At the Stillinger-Weber (force field) level, Zn₆S₃Se₂Te [R3m] shows a bulk elastic modulus of 92 GPa.